Computed values

According to r2SCAN meta-GGA, the Σ9 (111)/(-1-15)[1-10] asymmetric tilt grain boundary in CsCl-type RhAl (remark: not checked against measurements) has an ideal work of separation of 3.16 J/m².